Computed values

1. Pt3Cu7 intermetallic (C2/m): r2SCAN meta-GGA states at Fermi level with spin-orbit coupling 0.38 per eV per atom, cohesive energy with spin-orbit coupling 4.41 eV/atom
2. Y2ScZn2 intermetallic (Immm): r2SCAN meta-GGA electrons per atom (filled shells, Y 4d) 2.3, band centre from the Fermi level (filled shells, Y 4d) -1.19 eV, electrons per atom (filled shells, Sc 3d) 1.9, band centre from the Fermi level (filled shells, Sc 3d) -0.97 eV, electrons per atom (filled shells, Zn 3d) 9.9, band centre from the Fermi level (filled shells, Zn 3d) -7.12 eV
3. SrCrNiAs2 (strontium chromium nickel arsenide) (I-4m2): r2SCAN meta-GGA absorption of a small sphere in water (400 to 700 nm) 15 μm²/μm³, absorption of a small sphere in water (700 to 1350 nm) 7.1 μm²/μm³
4. LaCu2Sn2 intermetallic (I4/mmm): r2SCAN meta-GGA plasma frequency 4.88 eV, rms Fermi velocity 8.27 ×10⁵ m/s, resistivity times mean free path 17.5 ×10⁻¹⁶ Ω m², lowest plasma frequency 4.75 eV, highest plasma frequency 5.12 eV, resistivity times mean free path along best axis 15.3 ×10⁻¹⁶ Ω m²
5. LaYGa2 intermetallic (P4/mmm): r2SCAN meta-GGA electrons per atom (filled shells, Ga 4s) 1.2, band centre from the Fermi level (filled shells, Ga 4s) -6.12 eV, electrons per atom (filled shells, Ga 4p) 2.0, band centre from the Fermi level (filled shells, Ga 4p) -1.74 eV
6. La2 Sb1 Te1 (R-3m): r2SCAN+rVV10 mean interband ε2 from 800 to 2500 nm 0.40
7. Br5 Cs6 H1 (C2/m): r2SCAN+rVV10 nearest neighbours (Cs–H) 3.35 Å, nearest neighbours (Cs–Br) 3.55 Å
8. Zr6Zn23As (zirconium zinc arsenide) (Fm-3m): r2SCAN meta-GGA nearest neighbours (Zn–Zn) 2.51 Å, nearest neighbours (Zr–As) 2.61 Å